According to r2SCAN+rVV10, monoclinic Re2PI3 (P21) has a mean atomic volume of 33 Å3/atom. At the r2SCAN+rVV10 level, rock-salt yttrium monoxide shows a mean atomic volume of 14 Å3/atom. At the r2SCAN+rVV10 level, trigonal Ni3AgGe (P-3) shows a mean atomic volume of 12 Å3/atom. At the HSE level, trigonal Ba3Mg6Bi5Sb (P3m1) shows a mean atomic volume of 34 Å3/atom.